We ran transition-state theory on r2SCAN+rVV10 on the reaction Hf-O + NH3 → Hf-NH2 + H-O of one molecule with one Hf-O bond in Hf<sub>2</sub>Si<sub>2</sub>O<sub>5</sub>N<sub>2</sub> glass (scission of one 1.96 Å bond chosen for its low-energy product, with 6 O around the attacked hafnium and 2 Hf subtending 147° at the leaving oxygen) (remark: not checked against measurements; a learned potential made the glass; other bonds change too; the search is unsure in glasses with a metal; the attacked bond doesn't fully break; no tunnelling or back reaction) and found that its common logarithm of the rate per bond in s⁻¹ at sorption equilibrium with 1 bar of gas at 400 °C is 3.5 and its common logarithm of the rate per bond in s⁻¹ at sorption equilibrium with 1 bar of gas at 900 °C is 5.3.